Calculated properties

trigonal Al2InAsP2 (P3m1, trigonal) | GGA-PBEsol | transverse sound velocity v_t of the polycrystalline aggregate: 3.206 km s⁻¹ | Debye temperature from elastic constants: 375.1 K
YPd2Al (P63/mmc), at 9 GPa | GGA-PBEsol | mean density of states in a window of roughly ±0.2 eV centred on E_F: 0.532 states/eV per atom